Simulation summary

| formula | system | theory | result |
|---|---|---|---|
| the second transition state in the aqueous cleavage of the Si-O bond of Si(OH)3-OSiH3 (a cluster model of SiO2) by water (helped by H2PO4⁻) | 3 further explicit waters, etchant at 1 mol/L, associative path; at this point: H transfer | B3LYP-D4/C-PCM | Si-O distance (bond to the leaving group) 1.754 Å; magnitude of the imaginary frequency 565 cm-1 |
| first transition state in the aqueous cleavage of the Si-O bond of Si(OSiH3)2F-OSiH3 (a cluster model of SiO2) by water (helped by H2PO4⁻) | 3 further explicit waters, etchant at 1 mol/L, associative path; at this point: Si-O forms | B3LYP-D4/C-PCM | Si-O distance (bond to the leaving group) 1.640 Å; magnitude of the imaginary frequency 120 cm-1; Si-O distance (forming bond) 2.317 Å; angle between the forming bond and the bond to the leaving group 83 degrees |